Computed values

According to PET-OMat-S (machine-learned potential), the (100) surface of WP (space group I41md) (6.4 Å film) has an E$_{surf}$ of 2.1 J/m^2. According to r2SCAN+D3(BJ), the (110) surface plane of 3C-AlN (15.5 Å thick film) (remark: doubtful: it includes the strain energy of another functional's geometry) has an E$_{surf}$ of 2.8 J/m^2. At the DFT (PBEsol) level, the (010) surface plane of MgO$_{2}$Zn (space group Cmmm, No. 65) (11.7 Å thick film) shows an E$_{surf}$ of 3.2 J/m^2. According to rev-vdW-DF2, the (100) surface of Nb2Mo3 (space group C2/m) (6.5 Å film) has an E$_{surf}$ of 3.3 J/m^2. According to DFT (PBE), the (110) surface of In3AsP2 (space group P4mm) (8.5 Å film) has an E$_{surf}$ of 0.3 J/m^2. According to DFT (PBE), the MgCuO2 (001) surface (space group I41/amd, tetragonal) (slab thickness = 9.1 Å) has an E$_{surf}$ of 0.6 J/m^2. According to DFT (PBE), the (100) surface of Ni2GeSi (space group Pmn21) (10.1 Å film) (remark: doubtful: it includes the strain energy of another functional's geometry) has an E$_{surf}$ of 1.8 J/m^2. According to SevenNet-l3i5 (machine-learned potential), the (010) surface plane of Au$_{3}$Pt (space group C2/m, No. 12) (8.5 Å thick film) has an E$_{surf}$ of 1.2 J/m^2. At the DFT (PBE) level, the (11$\bar{2}$0) surface plane of AlCNbTi (space group P$\bar{6}$m2, No. 187) (7.7 Å thick film) shows an E$_{surf}$ of 2.5 J/m^2. According to SevenNet-l3i5 (machine-learned potential), the (001) surface of C54 TiSi2 (space group Fddd) (8.5 Å film) has an E$_{surf}$ of 1.6 J/m^2. According to MACE-MPA-0 (machine-learned potential), the (110) surface plane of MoNiSi (space group F$\bar{4}$3m, No. 216) (5.9 Å thick film) has an E$_{surf}$ of 1.8 J/m^2. At the DFT (PBEsol) level, the (100) surface plane of CGeSi$_{4}$ (space group Imm2, No. 44) (3.6 Å thick film) shows an E$_{surf}$ of 1.0 J/m^2. At the r2SCAN meta-GGA level, the (001) surface plane of B19 IrW (space group Pmma, No. 51) (14.6 Å thick film) (remark: doubtful: it includes the strain energy of another functional's geometry) shows an E$_{surf}$ of 2.7 J/m^2. According to DFT (PBE), the (110) surface plane of zinc blende GaSb (space group F$\bar{4}$3m, No. 216) (17.1 Å thick film) (remark: doubtful: it includes the strain energy of another functional's geometry) has an E$_{surf}$ of 0.4 J/m^2. At the DFT (PBE) level, the (10-10) surface of hexagonal FeSe (space group P63/mmc) (9.9 Å film) shows an E$_{surf}$ of 0.6 J/m^2. According to PET-OMAD-S (machine-learned potential), the (001) surface plane of CdIn$_{2}$ (space group C2/m, No. 12) (7.6 Å thick film) (remark: doubtful) has an E$_{surf}$ of 0.4 J/m^2. At the r2SCAN meta-GGA level, the (110) surface plane of rutile GeO$_{2}$ (space group P4$_{2}$/mnm, No. 136) (12.5 Å thick film) (remark: doubtful: it includes the strain energy of another functional's geometry) shows an E$_{surf}$ of 1.2 J/m^2. According to DFT (PBEsol), the (001) surface plane of rock salt FRb (16.8 Å thick film) has an E$_{surf}$ of 0.2 J/m^2. At the DFT (PBEsol) level, the (10$\bar{1}$0) surface plane of beta-ClCu (12.9 Å thick film) shows an E$_{surf}$ of -0.1 J/m^2. According to DFT (PBEsol), the (001) surface of B20 AlPt (space group P213) (4.9 Å film) has an E$_{surf}$ of 1.6 J/m^2. According to DFT (PBE), the (010) surface plane of Au$_{2}$O$_{3}$ (space group Fdd2, No. 43) (9.6 Å thick film) (remark: doubtful: it includes the strain energy of another functional's geometry) has an E$_{surf}$ of 1.1 J/m^2. According to WC, the (110) surface of NiCu2 (space group Immm) (10.2 Å film) has an E$_{surf}$ of 2.2 J/m^2. At the MACE-MPA-0 (machine-learned potential) level, the (11$\bar{2}$0) surface plane of GaInO$_{3}$ (space group R3c, No. 161) (7.9 Å thick film) shows an E$_{surf}$ of 1.1 J/m^2. At the PET-OMat-S (machine-learned potential) level, the (111) surface plane of CaF2-type CoSi$_{2}$ (18.6 Å thick film) shows an E$_{surf}$ of 1.3 J/m^2.